DFT results

Crystal  Space group  System  Theory  Remark  Direct nonradiative multiphonon electron capture cross section at T = 300 K, initial charge state -1 [cm²]
monoclinic HfO2  P2_1/c  point defect Au_Hf, total magnetization (μB): 0 for q = -1, 1 for q = -2  HISS + one-dimensional multiphonon theory with HSE06 coupling  other routes probably dominate; depends on where the coupling is taken; such values missed their lab check badly, and real capture can be far faster  8.6e-21